First-principles data

r2SCAN run on AlNTi2 in P6_3/mmc, Li diffusing by the vacancy mechanism, occupying the Al lattice site, associated with a missing Al atom finished: Li magnetic moment at the saddle point = 0 Bohr magnetons, defect relaxation volume in the saddle-point configuration = 4.8 Å³, shortest Li–Ti separation in the transition-state geometry = 2.84 Å, shortest Li–Al separation in the transition-state geometry = 2.91 Å